Calculated properties

Formula  Space group  System  Method  Remark  ρ(300 K) [μΩ-cm]
CaAuSi  P-6m2  same cell size and shape as SrAuSi  DFT-r2SCAN  -  20.2
TiCu3S4  P-43m  -  DFT-PBEsol  -  132.7
SrCa2Al  P4/mmm  -  DFT-r2SCAN  -  25.7
ScZrTe  P4/nmm  -  DFT-PBEsol  -  30.2
SrAg2Al  R3m  -  DFT-PBEsol  -  17.2
HfZn3Ga3  R-3m  -  DFT-PBEsol  -  20.4
TiTaAlC  P6_3mc  -  DFT-r2SCAN  -  15.6
MoRu4Al3  P4/mmm  -  DFT-r2SCAN  -  10.9
HfTaC2  R-3m  -  DFT-PBEsol  -  14.6
YSc3C2Se2  P3m1  -  DFT-PBEsol  doubtful  70.1
HfRe  Pm-3m  -  DFT-r2SCAN  -  5.8
Pd7Sn  Fm-3m  -  DFT-r2SCAN  -  21.4
Ti5Cu3  P4/mmm  -  DFT-PBEsol  -  37.7
TaWV2P4  Fmm2  -  DFT-PBEsol  -  22.8
MgScRuCu  F-43m  -  DFT-PBEsol  -  14.0
TiNiCuZn  F-43m  -  DFT-PBEsol  -  51.7